Calculated properties

Compound & Symmetry & Case & Functional & Remark & Result \\
\hline
Na3NO3Se & R3c & - & PBEsol & - & lowest ω_opt(Γ) (< 0 if imaginary) 47.22 1/cm; average high-frequency dielectric constant 2.854; directionally averaged long-wavelength refractive index 1.689; birefringence (n_e − n_o) 0.054 \\
Ni3Ir4 & I4/mmm, No. 139 & - & MACE-MPA-0 (machine-learned potential) & - & lowest ω_opt(Γ) (< 0 if imaginary) 61.05 1/cm \\
Cs2CoSeSF & Cm & - & PBEsol & doubtful: it relaxed to a cell whose proportions differ from the given one's by over 8% & lowest ω_opt(Γ) (< 0 if imaginary) 47.29 1/cm; average high-frequency dielectric constant 10.29; directionally averaged long-wavelength refractive index 3.207 \\
Y3ScIn4 & Im-3m, No. 229 & - & PET-OMAD-S (machine-learned potential) & - & lowest ω_opt(Γ) (< 0 if imaginary) 36.00 1/cm \\
Co5Al6 & Immm, No. 71 & - & PET-OMat-S (machine-learned potential) & - & lowest ω_opt(Γ) (< 0 if imaginary) 147.0 1/cm \\
MgZrCd & P4/nmm, No. 129 & - & HSE06 & - & lowest ω_opt(Γ) (< 0 if imaginary) 64.59 1/cm \\
MnCoF6 & R-3, No. 148 & - & r2SCAN & not the ground state & lowest ω_opt(Γ) (< 0 if imaginary) 130.2 1/cm \\
BAl2N2As & P3m1 & - & SevenNet-0 (machine-learned potential) & - & lowest ω_opt(Γ) (< 0 if imaginary) 53.96 1/cm \\
BaHfSb2O8 & C2/m & - & MACE-MPA-0 (machine-learned potential) & - & lowest ω_opt(Γ) (< 0 if imaginary) -40.67 1/cm \\
Pt2SSeTe2 & R3m & - & rVV10 & - & lowest ω_opt(Γ) (< 0 if imaginary) -66.52 1/cm \\
Cs3TaSe4 & I-42m, No. 121 & - & MACE-MPA-0 (machine-learned potential) & - & lowest ω_opt(Γ) (< 0 if imaginary) -27.34 1/cm \\
Hg3ZnSTe3 & R3m, No. 160 & - & Stillinger-Weber (force field) & - & lowest ω_opt(Γ) (< 0 if imaginary) 52.94 1/cm \\
CoCu3Ti3Al & C222, No. 21 & - & EAM (force field) & - & lowest ω_opt(Γ) (< 0 if imaginary) 70.57 1/cm \\
IrNi3Ge2 & P3m1, No. 156 & - & PET-OMat-S (machine-learned potential) & - & lowest ω_opt(Γ) (< 0 if imaginary) 39.88 1/cm \\
Mn4GaSi3 & R3, No. 146 & - & SevenNet-l3i5 (machine-learned potential) & - & lowest ω_opt(Γ) (< 0 if imaginary) 112.9 1/cm \\
Cs3RbLi2BiAs & P3m1 & - & MACE-MPA-0 (machine-learned potential) & - & lowest ω_opt(Γ) (< 0 if imaginary) 20.40 1/cm \\
PrAuAl3 & I4mm, No. 107 & - & PET-OMat-S (machine-learned potential) & - & lowest ω_opt(Γ) (< 0 if imaginary) 74.60 1/cm \\
Ba2Pb2Sb2O & I4/mmm, No. 139 & - & SevenNet-l3i5 (machine-learned potential) & - & lowest ω_opt(Γ) (< 0 if imaginary) -33.13 1/cm \\
Al5PAs3Sb & Imm2, No. 44 & - & PET-OMAD-S (machine-learned potential) & - & lowest ω_opt(Γ) (< 0 if imaginary) 59.37 1/cm \\
La3RuSn & Pm-3m, No. 221 & - & vdW-DF-cx & - & lowest ω_opt(Γ) (< 0 if imaginary) 34.26 1/cm \\
C5H12Cl2N4OZn & P-1, No. 2 & at 6 GPa & PET-OMat-S+D3(BJ) (machine-learned potential) & - & lowest ω_opt(Γ) (< 0 if imaginary) 59.54 1/cm \\
MgC2 & I4/mmm & - & WC & - & lowest ω_opt(Γ) (< 0 if imaginary) 222.7 1/cm \\
Sr2UMgO6 & Fm-3m & - & r2SCAN & - & lowest ω_opt(Γ) (< 0 if imaginary) -170.1 1/cm \\
La2PdZnO6 & R-3, No. 148 & - & MACE-MPA-0 (machine-learned potential) & - & lowest ω_opt(Γ) (< 0 if imaginary) 28.46 1/cm \\